First-principles data

When LaAuGa (P-62m) (no spin) is calculated with r²SCAN, the volume is 23.2 Å³/atom. We ran r2SCAN with spin-orbit coupling on SrCaSn (F-43m) and found that its spin splitting at the valence edge in r2SCAN is 1 meV, its Rashba coefficient of the valence edge in r2SCAN is 0.11 eV Å, its spin splitting at the conduction edge in r2SCAN is 0.000 meV, its Rashba coefficient of the conduction edge in r2SCAN is 0.05 eV Å and its share of the conduction edge's spins on one axis in r2SCAN is 50 %.